First-principles data

r²SCAN run on Hg12Cd11BO24 (C2/m) finished: formation energy = -0.8 eV/atom